Q: What does TASK give for oxygen vacancy with 2 incorporated hydrogen atoms near the interface of monoclinic HfO2(001) on amorphous SiO2 (m-HfO2 side of interface 1, defect-interface separation 5.9 Å) (remark: one site in one model; a metastable level in HSE06; its depth differs with its charge; the same calculation in HSE06 missed its lab check)?
A: The CTL (+2/+1) relative to the m-HfO2 VBM is 4.91 eV, the CTL (+1/0) relative to the m-HfO2 VBM is 2.25 eV, the CTL (0/-1) relative to the m-HfO2 VBM is 5.19 eV, the CTL (-1/-2) relative to the m-HfO2 VBM is 4.74 eV and the CTL (-2/-3) relative to the m-HfO2 VBM is 5.33 eV.